DFT (r2SCAN) run on MnFe2Co [F-43m] finished: largest atomic moment = 3.30 μB, magnetisation = 2.55 T, size of the spin polarisation at Fermi level = 74 %, lead of parallel spins over the best other order = 92 meV per magnetic atom
DFT (r2SCAN) run on Co5B2P [I4/mcm] finished: largest atomic moment = 1.30 μB, magnetisation = 0.92 T, size of the spin polarisation at Fermi level = 26 %, lead of parallel spins over the best other order = 6 meV per magnetic atom
DFT (r2SCAN) run on FeCoSi [C2/m] (remark: the magnetic order is undecided) finished: largest atomic moment = 2.91 μB, magnetisation = 0.00 T, size of the spin polarisation at Fermi level = 0.00 %
r²SCAN+rVV10 run on SrGdBi [I4/mmm] finished: largest atomic moment = 7.65 μB, magnetisation = 0.92 T, size of the spin polarisation at Fermi level = 40 %, lead of parallel spins over the best other order = 7 meV per magnetic atom
DFT (r2SCAN) run on Gd7Ir2Se2 [Imm2] finished: largest atomic moment = 7.43 μB, magnetisation = 0.00 T, size of the spin polarisation at Fermi level = 0.00 %, lead of parallel spins over the best other order = -8 meV per magnetic atom
r²SCANh run on Ba2MnTiO5 [Ima2] finished: largest atomic moment = 3.62 μB, magnetisation = 0.00 T, lead of parallel spins over the best other order = -147 meV per magnetic atom
r²SCAN+rVV10 run on Zr5Ga4 [P6_3/mcm] (remark: the magnetic order is undecided) finished: largest atomic moment = 0.08 μB, magnetisation = 0.03 T, size of the spin polarisation at Fermi level = 6 %, lead of parallel spins over the best other order = 1 meV per magnetic atom
r²SCAN+U run on BaV8O16 [P-1] (remark: the magnetic order is undecided) finished: largest atomic moment = 1.40 μB, magnetisation = 0.40 T, lead of parallel spins over the best other order = 1 meV per magnetic atom